Calculated properties

crystal & system & functional & remark & activation energy E_a (reference: reactants adsorbed separately) [eV] \\
\hline
reaction Ru(EtCp)2* + O* → Ru(cyclo[C(CHCH3)CHCHCHCH])(EtCp)* + OH* on Ru(0001) precovered with 7.5 O per nm² & 1.59 nm² cell & optB88-vdW//rev-vdW-DF2 & the same calculation in rev-vdW-DF2 missed its lab check on clean surfaces' barriers & 1.55 \\
elementary step Mo(OH)Cl₃* + H* → MoCl₃* + H₂O* on Mo(110) & - & optB88-vdW//rev-vdW-DF2 & the same calculation in rev-vdW-DF2 missed its lab check; only an estimate, as no saddle converged; further bonds break past the saddle & 1.88 \\